{"compound": "rhombohedral titanium vanadium boride (Ti2VB6)", "space_group": "R-3m, #166", "method": "WC", "remark": "doubtful: it includes the strain energy of another functional's geometry", "ΔE_mix vs. P6/mmm TiB2 and P6/mmm VB2 [meV/atom]": 4.297}